Relaxed structures from a DFT study of C2H5 adsorbed on Mo(110) precovered with 2.3 acac per nm²

They can include metastable forms and reference structures, such as a clean host or a free molecule. Learned potentials proposed many of the starting structures, and made any amorphous part.

A slab (C22H33Mo100O8), relaxed in rev-vdW-DF2 with the first 50 atoms held:
163
Lattice="13.6343 0 0 -4.5448 12.8545 0 0 0 25" pbc="T T F"
Mo 0 0 6
Mo 2.727 0 6
Mo 5.454 0 6
Mo 8.181 0 6
Mo 10.907 0 6
Mo -0.909 2.571 6
Mo 1.818 2.571 6
Mo 4.545 2.571 6
Mo 7.272 2.571 6
Mo 9.998 2.571 6
Mo -1.818 5.142 6
Mo 0.909 5.142 6
Mo 3.636 5.142 6
Mo 6.363 5.142 6
Mo 9.089 5.142 6
Mo -2.727 7.713 6
Mo 0 7.713 6
Mo 2.727 7.713 6
Mo 5.454 7.713 6
Mo 8.181 7.713 6
Mo -3.636 10.284 6
Mo -0.909 10.284 6
Mo 1.818 10.284 6
Mo 4.545 10.284 6
Mo 7.272 10.284 6
Mo 0.909 1.286 8.226
Mo 3.636 1.286 8.226
Mo 6.363 1.286 8.226
Mo 9.089 1.286 8.226
Mo 11.816 1.286 8.226
Mo 0 3.856 8.226
Mo 2.727 3.856 8.226
Mo 5.454 3.856 8.226
Mo 8.181 3.856 8.226
Mo 10.907 3.856 8.226
Mo -0.909 6.427 8.226
Mo 1.818 6.427 8.226
Mo 4.545 6.427 8.226
Mo 7.272 6.427 8.226
Mo 9.999 6.427 8.226
Mo -1.818 8.998 8.226
Mo 0.909 8.998 8.226
Mo 3.636 8.998 8.226
Mo 6.363 8.998 8.226
Mo 9.089 8.998 8.226
Mo -2.727 11.569 8.226
Mo 0 11.569 8.226
Mo 2.727 11.569 8.226
Mo 5.454 11.569 8.226
Mo 8.181 11.569 8.226
Mo 8.175 0.005 10.416
Mo 4.528 2.529 10.425
Mo 7.289 2.583 10.441
Mo -0.007 7.687 10.445
Mo 5.48 7.711 10.405
Mo 8.181 7.692 10.434
Mo 10.891 7.715 10.449
Mo -0.92 10.263 10.414
Mo 6.327 12.837 10.428
Mo 0.004 0.013 10.478
Mo 1.834 2.536 10.458
Mo -0.899 2.57 10.467
Mo 10.011 2.58 10.467
Mo 0.927 5.137 10.455
Mo 3.651 5.142 10.487
Mo 9.097 5.139 10.455
Mo -1.806 5.166 10.456
Mo 6.354 5.162 10.473
Mo 2.725 7.706 10.458
Mo -3.642 10.301 10.499
Mo 1.791 10.288 10.469
Mo 4.53 10.274 10.451
Mo 7.294 10.298 10.482
Mo -1.825 12.823 10.483
Mo 0.908 12.85 10.479
Mo 3.675 8.99 12.541
Mo 6.375 1.302 12.607
Mo 9.114 1.308 12.63
Mo 11.843 1.293 12.631
Mo 5.51 3.824 12.599
Mo -0.019 3.862 12.577
Mo 2.83 3.91 12.645
Mo 8.188 3.884 12.584
Mo 1.859 6.48 12.636
Mo 9.997 6.504 12.637
Mo -1.792 8.928 12.569
Mo 0.946 9.035 12.63
Mo 6.378 9.044 12.598
Mo 5.473 11.627 12.64
Mo 2.799 11.682 12.646
Mo 3.64 1.291 12.659
Mo 1 1.371 12.695
Mo 10.956 3.919 12.651
Mo -0.849 6.401 12.675
Mo 7.302 6.362 12.653
Mo 4.566 6.607 12.7
Mo 9.042 8.931 12.741
Mo -2.766 11.474 12.663
Mo -0.069 11.508 12.698
Mo 8.105 11.621 12.656
O 2.424 9.943 14.027
O 9.449 2.941 14.079
O 9.362 10.826 14.125
O 4.979 1.257 14.322
O 0.428 2.586 14.336
O 5.88 6.132 14.297
O 3.112 6.357 14.317
C -2.084 7.26 14.357
O 6.677 11.468 14.36
C 10.341 1.904 14.543
C 11.691 2.496 14.472
C 1.141 10.405 14.529
C 1.227 11.879 14.45
C 12.957 1.772 14.632
C 4.316 4.247 14.635
C 5.688 4.771 14.621
C 3.035 4.979 14.642
H -0.242 5.982 14.606
H 10.491 6.962 14.647
H -2.04 8.361 14.617
C 6.425 10.111 14.628
C 0.094 12.785 14.637
H 11.734 3.6 14.722
C 7.601 9.22 14.655
H 2.25 12.307 14.711
C 9.02 9.615 14.789
H 4.263 3.301 15.184
C -1.09 6.489 15.206
H 7.41 8.299 15.22
H 7.674 4.543 15.454
H 4.492 10.492 15.523
H 8.742 0.963 15.643
H 0.549 0.333 15.659
H 2.898 0.589 15.706
C 6.63 4.29 15.701
H 1.177 5.162 15.746
H -1.564 5.656 15.745
H 1.003 8.608 15.701
C 5.404 9.912 15.727
C 13.218 0.844 15.794
C 9.806 1.214 15.777
H 6.555 3.2 15.828
H 5.125 8.851 15.809
C 0.778 9.68 15.807
C -0.829 12.717 15.831
H 12.443 0.072 15.871
C 2.174 4.72 15.858
H -0.54 7.13 15.908
H -1.278 11.721 15.94
H 10.349 0.279 15.958
H 2.043 3.64 16.014
H -2.824 9.655 15.988
H -0.29 9.792 16.035
C 9.739 9.426 16.091
H 9.629 8.393 16.453
H -0.38 1.419 16.738
H 9.905 1.874 16.659
H 6.377 4.777 16.662
H 1.364 10.073 16.658
H 5.821 10.243 16.698
H 4.264 0.109 16.76
H 2.652 5.157 16.755
H 9.319 10.104 16.858

A slab (C22H33Mo100O8), relaxed in rev-vdW-DF2 with the first 50 atoms held:
163
Lattice="13.6343 0 0 -4.5448 12.8545 0 0 0 25" pbc="T T F"
Mo 0 0 6
Mo 2.727 0 6
Mo 5.454 0 6
Mo 8.181 0 6
Mo 10.907 0 6
Mo -0.909 2.571 6
Mo 1.818 2.571 6
Mo 4.545 2.571 6
Mo 7.272 2.571 6
Mo 9.998 2.571 6
Mo -1.818 5.142 6
Mo 0.909 5.142 6
Mo 3.636 5.142 6
Mo 6.363 5.142 6
Mo 9.089 5.142 6
Mo -2.727 7.713 6
Mo 0 7.713 6
Mo 2.727 7.713 6
Mo 5.454 7.713 6
Mo 8.181 7.713 6
Mo -3.636 10.284 6
Mo -0.909 10.284 6
Mo 1.818 10.284 6
Mo 4.545 10.284 6
Mo 7.272 10.284 6
Mo 0.909 1.286 8.226
Mo 3.636 1.286 8.226
Mo 6.363 1.286 8.226
Mo 9.089 1.286 8.226
Mo 11.816 1.286 8.226
Mo 0 3.856 8.226
Mo 2.727 3.856 8.226
Mo 5.454 3.856 8.226
Mo 8.181 3.856 8.226
Mo 10.907 3.856 8.226
Mo -0.909 6.427 8.226
Mo 1.818 6.427 8.226
Mo 4.545 6.427 8.226
Mo 7.272 6.427 8.226
Mo 9.999 6.427 8.226
Mo -1.818 8.998 8.226
Mo 0.909 8.998 8.226
Mo 3.636 8.998 8.226
Mo 6.363 8.998 8.226
Mo 9.089 8.998 8.226
Mo -2.727 11.569 8.226
Mo 0 11.569 8.226
Mo 2.727 11.569 8.226
Mo 5.454 11.569 8.226
Mo 8.181 11.569 8.226
Mo 0.009 0.036 10.427
Mo 4.553 2.548 10.405
Mo -0.912 2.577 10.416
Mo 9.993 2.555 10.445
Mo 9.12 5.172 10.421
Mo 0.025 7.735 10.432
Mo 2.76 7.706 10.438
Mo 5.466 7.712 10.438
Mo 0.924 12.853 10.424
Mo 1.824 2.58 10.46
Mo 7.254 2.568 10.47
Mo -1.816 5.145 10.479
Mo 3.638 5.149 10.47
Mo 6.357 5.136 10.486
Mo 0.893 5.162 10.471
Mo -2.7 7.727 10.47
Mo 8.217 7.714 10.46
Mo -0.938 10.29 10.489
Mo 1.808 10.289 10.45
Mo 4.539 10.275 10.462
Mo 7.269 10.288 10.485
Mo 9.981 10.276 10.475
Mo -1.821 12.827 10.481
Mo 3.652 12.832 10.478
Mo 6.372 12.847 10.478
Mo 2.739 3.814 12.54
Mo 0.946 8.952 12.518
Mo 0.864 1.248 12.622
Mo 3.616 1.239 12.607
Mo 6.426 1.3 12.644
Mo 9.091 1.299 12.579
Mo 11.806 1.25 12.623
Mo -0.073 3.763 12.647
Mo 8.211 3.842 12.599
Mo 10.907 3.847 12.597
Mo 7.22 6.321 12.62
Mo 1.787 6.386 12.648
Mo 3.672 8.912 12.566
Mo 6.333 8.998 12.598
Mo 8.175 11.543 12.634
Mo 2.675 11.599 12.637
Mo 5.301 3.76 12.669
Mo 4.542 6.376 12.702
Mo 9.998 6.418 12.655
Mo -0.882 6.513 12.715
Mo 9.044 8.881 12.692
Mo -1.787 9.056 12.656
Mo -2.78 11.61 12.658
Mo 0.107 11.594 12.71
Mo 5.32 11.425 12.836
O 1.441 4.726 14.044
O 10.436 0.419 14.102
O -1.619 10.658 14.136
O 1.497 0.179 14.333
O 6.182 2.708 14.294
O 4.898 5.135 14.345
O 10.459 5.152 14.318
O 7.738 9.018 14.345
C -0.798 5.173 14.469
C 0.557 5.763 14.545
C 7.074 11.289 14.499
C 7.172 12.758 14.544
C 2.717 0.815 14.645
C 7.37 3.392 14.618
C 7.34 4.872 14.578
C 6.137 5.757 14.605
C -2.045 5.928 14.638
C 8.166 10.325 14.638
H 2.699 11.614 14.646
H -0.85 4.068 14.724
H 6.065 10.854 14.746
C 3.789 11.241 14.661
C -0.647 12.808 14.732
H 3.362 9.058 14.845
C -0.558 11.351 14.757
H 8.17 5.29 15.159
H 4.725 0.418 15.282
H 4.243 12.032 15.283
C 3.771 9.918 15.435
H 8.3 1.664 15.524
H 1.757 2.565 15.476
H 12.145 1.743 15.588
H 0.405 9.601 15.551
H 9.95 9.636 15.629
C 12.241 0.658 15.744
C 2.572 1.869 15.722
C 8.145 2.733 15.736
H 2.168 6.687 15.65
H 10.35 7.321 15.695
H 5.194 7.363 15.685
H 3.5 2.451 15.82
C 1.119 6.388 15.804
C 6.052 6.685 15.797
C -2.309 6.826 15.823
H 4.775 9.616 15.768
C 9.149 10.374 15.782
H 13.303 0.437 15.902
H 9.126 3.211 15.863
H 6.961 7.297 15.887
H -1.546 7.608 15.921
C 0.085 10.602 15.885
H -4.014 11.361 15.861
H 0.547 7.282 16.081
H 3.123 9.967 16.329
H 0.966 11.146 16.252
H 11.669 0.381 16.649
H 1.079 5.667 16.641
H 2.348 1.394 16.697
H 7.582 2.819 16.685
H 5.916 6.096 16.722
H 8.632 10.142 16.733
H -0.625 10.484 16.727
H 11.297 6.235 16.759

A slab (C22H33Mo100O8), relaxed in rev-vdW-DF2 with the first 50 atoms held:
163
Lattice="13.6343 0 0 -4.5448 12.8545 0 0 0 25" pbc="T T F"
Mo 0 0 6
Mo 2.727 0 6
Mo 5.454 0 6
Mo 8.181 0 6
Mo 10.907 0 6
Mo -0.909 2.571 6
Mo 1.818 2.571 6
Mo 4.545 2.571 6
Mo 7.272 2.571 6
Mo 9.998 2.571 6
Mo -1.818 5.142 6
Mo 0.909 5.142 6
Mo 3.636 5.142 6
Mo 6.363 5.142 6
Mo 9.089 5.142 6
Mo -2.727 7.713 6
Mo 0 7.713 6
Mo 2.727 7.713 6
Mo 5.454 7.713 6
Mo 8.181 7.713 6
Mo -3.636 10.284 6
Mo -0.909 10.284 6
Mo 1.818 10.284 6
Mo 4.545 10.284 6
Mo 7.272 10.284 6
Mo 0.909 1.286 8.226
Mo 3.636 1.286 8.226
Mo 6.363 1.286 8.226
Mo 9.089 1.286 8.226
Mo 11.816 1.286 8.226
Mo 0 3.856 8.226
Mo 2.727 3.856 8.226
Mo 5.454 3.856 8.226
Mo 8.181 3.856 8.226
Mo 10.907 3.856 8.226
Mo -0.909 6.427 8.226
Mo 1.818 6.427 8.226
Mo 4.545 6.427 8.226
Mo 7.272 6.427 8.226
Mo 9.999 6.427 8.226
Mo -1.818 8.998 8.226
Mo 0.909 8.998 8.226
Mo 3.636 8.998 8.226
Mo 6.363 8.998 8.226
Mo 9.089 8.998 8.226
Mo -2.727 11.569 8.226
Mo 0 11.569 8.226
Mo 2.727 11.569 8.226
Mo 5.454 11.569 8.226
Mo 8.181 11.569 8.226
Mo 0.023 0.005 10.442
Mo 5.48 0.028 10.423
Mo 8.199 0.003 10.421
Mo 9.079 5.128 10.438
Mo -1.812 5.163 10.42
Mo 0.914 5.157 10.438
Mo 6.377 5.157 10.415
Mo 5.461 7.687 10.411
Mo 10.893 7.711 10.436
Mo -3.602 10.314 10.427
Mo 6.354 12.848 10.437
Mo 2.763 0.006 10.457
Mo 1.801 2.556 10.466
Mo 4.515 2.586 10.499
Mo 7.277 2.574 10.458
Mo 10.013 2.551 10.481
Mo 12.715 2.567 10.485
Mo 3.631 5.122 10.498
Mo -0.023 7.721 10.45
Mo 2.725 7.711 10.468
Mo 8.172 7.718 10.49
Mo -0.909 10.296 10.486
Mo 1.794 10.295 10.466
Mo 4.531 10.292 10.457
Mo 7.265 10.274 10.475
Mo 6.412 1.286 12.541
Mo 3.634 8.945 12.542
Mo 0.88 1.172 12.614
Mo 9.092 1.285 12.645
Mo -0.075 3.83 12.647
Mo 8.136 3.908 12.585
Mo 10.856 3.926 12.65
Mo 1.727 6.386 12.631
Mo 4.515 6.368 12.645
Mo 10.04 6.408 12.624
Mo -0.89 6.457 12.6
Mo 0.875 8.974 12.644
Mo 9.1 9.005 12.644
Mo 8.124 11.487 12.613
Mo -2.745 11.572 12.63
Mo 2.704 11.576 12.643
Mo 11.815 1.186 12.652
Mo 3.681 1.379 12.659
Mo 2.611 3.829 12.694
Mo 5.569 3.898 12.683
Mo 7.345 6.442 12.663
Mo 6.188 8.917 12.654
Mo -1.899 8.964 12.669
Mo 5.413 11.513 12.652
Mo 0.043 11.68 12.698
O 2.377 9.901 14.041
O 10.495 1.666 14.241
O -0.384 1.447 14.26
O 3.554 2.814 14.301
O 2.382 5.311 14.302
O 7.101 7.898 14.253
O 5.793 10.316 14.32
O -2.239 10.441 14.337
C -1.995 7.153 14.462
C 0.149 10.384 14.482
C 8.225 10.093 14.551
C 1.515 10.95 14.555
C 7.009 10.955 14.604
C -1.075 11.176 14.642
C -0.303 2.803 14.666
C 10.686 2.997 14.663
C 4.739 3.471 14.693
C 12.046 3.499 14.748
C 3.63 5.874 14.659
H 10.687 6.557 14.651
H -2.339 8.186 14.701
C 8.26 8.603 14.663
H 0.096 9.284 14.734
C 4.738 4.929 14.762
H 9.047 10.52 15.141
H 8.652 3.258 15.339
H -1.537 4.412 15.342
H 5.59 5.322 15.326
H -0.264 6.002 15.291
H 5.749 1.692 15.386
H 2.746 7.661 15.491
H 1.611 2.521 15.628
C -0.998 6.77 15.585
H -2.243 12.68 15.633
C 5.504 2.706 15.745
C 9.681 3.423 15.707
C 3.514 6.916 15.749
H 3.147 11.837 15.661
H 6.053 12.563 15.687
C 0.64 2.992 15.832
C 2.098 11.544 15.818
C 6.91 11.883 15.793
C -1.315 12.112 15.803
H 8.957 6.95 15.868
H 4.471 7.446 15.88
H -0.408 7.652 15.874
H 7.817 12.5 15.881
H -0.5 12.835 15.923
H 6.444 3.214 15.999
H 0.826 4.06 16.017
H 9.79 4.487 15.955
C 8.806 8.038 15.951
H 1.538 12.435 16.126
H 9.756 8.514 16.231
H -1.524 6.412 16.489
H 9.815 2.826 16.63
H 2.057 10.804 16.639
H 0.205 2.545 16.746
H 4.893 2.614 16.664
H 3.238 6.441 16.71
H 6.785 11.289 16.717
H -1.422 11.539 16.744
H 8.078 8.218 16.763
